## fluorinated m-HfO2(-111) slab with 18.3 F atoms per nm² of surface, N atom (bonded to 2 C and Hf; one of 2 alike) of intact adsorbed HfCp(NMe2)3, at a coverage of 0.76/nm²
r2SCAN ΔSCF on r2SCAN+rVV10 geometries results
remark: its lab check passed, but had no case like this; the surface is metastable, as it has a lower form; a bond of the surface opens
binding energy E_b of the nitrogen 1s level with respect to the vacuum level of the surface without adsorbates (calibrated to one measured line): 404.19 eV

## CoSi (cobalt monosilicide) (No. 198), freestanding [110]-oriented nanowire, 1.35 nm in diameter,, 84 atoms per unit cell, composition Co42Si42, T = 300 K, transport along the wire axis
RPBE on rescaled r2SCAN geometries results
remark: not checked against measurements
ballistic Landauer conductance: 1.93 G₀
ballistic Landauer conductance per cross-sectional area G/A: 0.101 ×10¹⁵ S/m²
ballistic conductance per unit area relative to bulk: 1.34
σ/σ_bulk (same constant τ): 0.649
ratio of majority-spin to total ballistic conductance: 57 %

## 4H-silicon carbide, Mg_{Si}-N_{C} associate, 4H polytype, charge 0, spin 1/2, on the hexagonal site of C and the quasi-cubic site of Si, about C1 symmetry, nucleus: N with 3 Si at 1.82 to 1.83 Å and 1 Mg at 2.07 Å, part of the defect, 3.48 Å from the atom with the most spin
HSE06 results
smallest-magnitude principal value of the ¹⁴N hyperfine tensor: -0.58 MHz
intermediate-magnitude principal value of the ¹⁴N hyperfine tensor: -0.59 MHz
largest-magnitude principal component of the nitrogen-14 hyperfine interaction: 1.12 MHz
core-polarization correction to the ¹⁴N Fermi-contact hyperfine coupling: -0.46 MHz

## aqueous conversion of [Mn(HNO3)(OH)(H2O)4]²⁺ (octahedral, quintet, ligand bound by 1 O, protonated at O) to [Mn(NO3)(H2O)4]²⁺ (octahedral, quintet, ligand bound by 2 O), balanced by liquid water; ligand, in any protonation state: nitrate
ωB97M-V/SMD//B3LYP-D4 with no outer waters results
remark: not checked against measurements
Gibbs energy change under standard-state conditions at 25 °C: 9.8 kJ/mol

## Gd replacing a host Hf atom at the head-to-tail 90° domain wall lying in the (011) plane of orthorhombic Hf0.5Zr0.5O2 (Pca2_1, No. 29), a twin that exchanges b and c, by the operation (a,c,b), cations ordered in planes that alternate along a, charge -1, defect at (0, 0, 0) of the non-polar parent's cell, one defect per 75 Å² of wall, wall moving with oxygen staying in its cation tetrahedron
HSE06 on r2SCAN+rVV10 geometries results
remark: not checked against measurements
domain-wall motion barrier without the defect, for the same wall area: 0.041 eV

## elementary step CH2CCH(CH2)O* + * → CH2CH(O)CCH* + H* on Ir(100)
harmonic transition-state theory on RPBE//rev-vdW-DF2 results
log10(k_1/s⁻¹), forward step, T = 200 °C: 9.1
log10(k_1/s⁻¹), forward step, T = 300 °C: 9.8
log10(k_1/s⁻¹), forward step, T = 400 °C: 10.3
base-10 logarithm of the per-site reverse rate constant in s⁻¹ at 300 °C and unit coverages: 7.3

## rutile tin dioxide (No. 136), Sc_{Sn} center, charge 0, spin 1/2, about Cs symmetry, nucleus: O with 2 Sn at 2.16 to 2.18 Å and 1 Sc at 2.26 Å, with the most spin
HSE06 results
principal component of A(¹⁷O) with the smallest absolute value: 77.6 MHz
principal component of A(¹⁷O) with the second-largest magnitude: 80.2 MHz
principal component of A(¹⁷O) with the largest absolute value: -309 MHz
core contribution to the ¹⁷O Fermi contact term: 111 MHz

## Ga replacing As near the interface between a HfO2 overlayer and GaAs(110), depth 1.1 Å into GaAs from interface 1 (top GaAs(110)/HfO2 interface), bonded to 3 Ga and 1 Hf
HSE06 results
remark: one site in one model
net magnetic moment (spin only) in charge state -2: 0.00 μB
nearest-neighbour distance of the Ga atom (Ga–Ga), q = -2: 2.419 angstrom
partial charge of the gallium atom from intrinsic atomic orbitals, charge state -2: -0.64 e

## O vacancy near the interface between amorphous SiO2 and monolayer MoS2, SiO2 on top, 3.2 Å into the amorphous SiO2 from interface 1, total charge 0, reaction: Si-Si + H2O → Si-OH + H-Si
r2SCAN+rVV10 results
remark: one path at one site in one model; an end point may not be fully relaxed; may include a change elsewhere in the stack; the reactants have a lower arrangement; only H's modes are counted, with one too many at the saddle; not checked against measurements
zero-point energy correction to the forward activation energy, with hydrogen: -0.053 eV
change in forward barrier height due to zero-point energy, deuterated: -0.037 eV
ZPVE correction to the reverse reaction barrier with H: 0.018 eV
ZPE correction to the reverse activation energy (D): 0.013 eV
change in reaction energy due to zero-point energy, for hydrogen: -0.071 eV
change in reaction energy due to zero-point energy, deuterated: -0.050 eV

## near-interface Ga dangling bond with three N back-bonds at SiO2 on both polar faces of Al0.25Ga0.75N, 0.6 Å into the Al0.25Ga0.75N from interface 1, the metal face, (0001), of Al0.25Ga0.75N against SiO2, total charge 0, reaction: among the atoms of Ga• + NH3, a step that breaks N-H and forms Ga-H
HSE06 + transition-state theory with a kT/h prefactor results
remark: one path at one site in one model; a more direct path may be much lower; not checked against measurements
log10 k_f (k_f in s⁻¹, ZPE-corrected) at 125 °C: -3.5
log10 k_f (k_f in s⁻¹, ZPE-corrected) at 400 °C: 3.4

## Cl loss from adsorbed AlCl3 to give AlCl2* and Cl* on the Al/Ir termination of IrAl(110) in the presence of preadsorbed Ir (15.6 atoms nm⁻²), slab cell with a surface area of 1.02 nm²
r2SCAN+rVV10//rev-vdW-DF2 results
remark: the same calculation in rev-vdW-DF2 missed its lab check on clean surfaces' barriers
apparent activation energy relative to the gas-phase reactant: -2.28 eV

## diamond-cubic germanium (No. 227), Ta_{Ge} center, q = +1, Ta relaxed into a vacancy–Ta_i-like complex, phonon–electron scattering omitted, n_def = 1 × 10^20 cm^-3
PBEsol (partly with r2SCAN force constants) + T-matrix and Boltzmann transport results
remark: the same calculation in r2SCAN missed its lab check on dopants that give free carriers; from a small supercell, whose images affect the defect strongly; the host's gap nearly or wholly closes in this functional; the force constants are rough; sensitive to a small gap between the defect's levels
lattice thermal conductivity κ_L at 300 K in the mass-only approximation for defect scattering: 35.6 W m-1 K-1
κ_lat at 300 K with the defect modeled as a pure force-constant perturbation: 20.2 W m-1 K-1

## 4H-SiC (P63mc) with Zn on 6.25% of the Si sites (3.0×10²¹ cm⁻³), periodic array of neutral dopants, site beside 4 C (hexagonal), at the undoped r2SCAN lattice, site symmetry 3m, no spin-orbit coupling
TASK on r2SCAN geometries results
remark: not checked against measurements; another form is close in energy, and other methods may prefer it; its carriers are neither clearly free nor bound; the valence band edge is ill-defined
doping-induced shift of the lowest level of the split valence band edge (majority spin): -0.262 eV
majority-spin VB edge spectral weight in the lowest split component: 54 %
energy shift on doping of the second-lowest component of the split valence band maximum in the majority-spin channel: 0.628 eV
majority-spin spectral weight of the second-lowest level of the split valence band edge: 38 %

## Ni adatom on freestanding monolayer 2H-WS2 under 4% biaxial tensile strain
rev-vdW-DF2 results
remark: not checked against measurements
binding energy of the free neutral atom to the sheet (positive if bound): 3.31 eV

## amorphous gallium-zinc oxide (1:5 Ga:Zn), O atom (neighbours Zn at 1.87 Å (which has 3 O), Zn at 1.89 Å (4 O), Zn at 1.89 Å (4 O), Zn at 2.20 Å (5 O); 3.66 Å from the defect) at an O vacancy (charge +2; the missing O was bonded to 4 Zn; nearest metals Zn at 2.3 Å, Zn at 2.4 Å, Zn at 2.6 Å, Zn at 3.3 Å and Zn at 3.4 Å), convolved with a 1 eV broadening function, energies calibrated on the observed peak of ZnO
r2SCAN with a full core hole results
remark: such values missed their lab check; a learned potential made the glass
O K-edge absorption onset at a cross section of 0.25 Mb: 532.02 eV
centroid energy of the O K-edge absorption spectrum between 528 and 548 eV: 538.81 eV
O K-edge XAS peak position (1st of 4 peaks): 533.9 eV
energy of the 2nd of 4 maxima in the oxygen K-edge X-ray absorption spectrum: 537.2 eV
energy of the 3rd of 4 absorption maxima at the oxygen K edge: 541.4 eV
location of the 4th of 4 maxima in the O K-edge absorption cross-section: 545.2 eV

## aqueous-phase [Ca(C4H4O6)(OH)(H2O)4]−, distorted octahedral, singlet, ligand bound by 1 carboxyl O, protonated at alcohol O ×2; ligand, in any protonation state: L-tartrate
ωB97M-V/SMD//B3LYP-D4 with no outer waters results
IAO partial charge of Ca: 1.76 e
intrinsic atomic orbital charge on the L-tartrate ligand: -1.71 e
mean IAO partial charge on the H₂O ligands: -0.03 e
partial charge on the hydroxide ligand from intrinsic atomic orbital analysis: -0.94 e
IAO charge on the most positive H: 0.429 e

## Ti substituting for Al at the coincidence interface of Al3Sc(111) with two sheets of graphene, substituting for Al 0.6 Å from the interface plane, one solute atom per 0.87 nm², matched at 3:16 surface cells, rotated by 30°, graphene strained by 1.8% and 1.8%
r2SCAN+rVV10 results
remark: not checked against measurements; an idealized interface, with no sites tried inside the graphene; the solute relaxes over 1 Å off that site
segregation energy relative to a substitutional site in bulk Al3Sc (negative = favorable segregation): 0.15 eV

## Al(C2H5)2 adspecies on the Al termination of Ni2Al3(10-11)
rev-vdW-DF2 results
remark: this method missed its lab check
formation energy E_f with respect to solid aluminum and gaseous CH4 and H2: 1.80 eV

## In_P near the Al2O3/In-terminated InP(001) interface, 1.1 Å into the InP from interface 2, the lower cation-terminated (001) face of InP against Al2O3, at a site bonded to 4 In
r2SCAN results
remark: one site in one model; includes a wider rearrangement of the stack; the same calculation in HSE06 missed its lab check
E(+4/+2) − E_V, with E_V of InP: 0.06 eV
E(+2/0) − E_V, with E_V of InP: 0.64 eV

## fluorinated wurtzite ZnO(10-10), with 11.9 F per nm², surface Zn atom (bonded to 3 O and 2 F; 1.4 Å below the adsorbate-free surface's top heavy atom) beside intact adsorbed iPrOH, coverage 0.75 per nm²
r2SCAN ΔSCF on r2SCAN+rVV10 geometries results
remark: its lab check passed, but had no case like this; the surface is metastable, as it has a lower form; a bond of the surface opens
Zn 2p3/2 core-level shift with respect to the substrate line: 0.17 eV
initial-state part of BE(Zn 2p3/2) − BE(substrate Zn 2p3/2): -0.52 eV
final-state component of the Zn 2p3/2 CLS (referenced to the substrate line): 0.69 eV

## gas-phase proton-transfer reaction In(CH3)3 + CH3SH → In(CH3S)(CH3)2 + CH4
transition-state theory with Eckart tunneling on CCSD(T)//ωB97X-D3(BJ) results
remark: the same calculation in ωB97M-V missed its lab check on rates; its basis overbinds saddles with such heavy atoms, so the barrier is probably too low
log10 of the high-pressure-limit rate constant (cm³ molecule⁻¹ s⁻¹) at 100 °C: -19.5
log10 of the high-pressure-limit rate constant (cm³ molecule⁻¹ s⁻¹) at 200 °C: -18.6
log10 of the high-pressure-limit rate constant (cm³ molecule⁻¹ s⁻¹) at 300 °C: -17.9
log10 of the high-pressure-limit rate constant (cm³ molecule⁻¹ s⁻¹) at 400 °C: -17.3

## GaSe-like AlS monolayer supported on a polar α-In2Se3-like Ga2S3 monolayer, (1×1)/(1×1) cell, polar layer strained to fit, dipole directed at the GaSe-type AlS on the fourfold-metal side
r2SCAN+rVV10 results
remark: not checked against measurements
VB maximum at 0.27 of the Γ-to-M segment (upper vacuum level set to zero): -5.461 eV
layer 1 character of the valence-band maximum (bottom layer = 1): 100 %
layer 2 character of the valence-band maximum (bottom layer = 1): 0.00 %
M-valley conduction band edge E_c relative to the vacuum level on the upper side: -4.050 eV
proportion of the conduction-band-edge state localised in layer 1 from the bottom: 6 %
proportion of the conduction-band-edge state localised in layer 2 from the bottom: 94 %

## H2O* + I* ⟶ HI* + OH* on the mixed Ni-Si termination of NiSi(010) with axes b < a < c
optB88-vdW//rev-vdW-DF2 results
remark: the same calculation in rev-vdW-DF2 missed its lab check
transition-state energy relative to the separately adsorbed reactants: 0.80 eV

## Pt diffusion along the coincidence interface of Rh(111) with O-terminated α-quartz SiO2(0001), matched at 13:4 surface cells, rotated by 13.9°, SiO2 strained by -1.5% and -1.5%
r2SCAN results
remark: this method missed its lab check; an idealized interface
Pt–V pair migration energy along [-101] (Rh sites): 2.20 eV
Pt–V pair migration energy along [1-21] (Rh sites): 2.20 eV
activation energy for migration of the Pt interstitial or interstitialcy along [-101]: 2.66 eV
activation energy for migration of the Pt interstitial or interstitialcy along [1-21]: 2.66 eV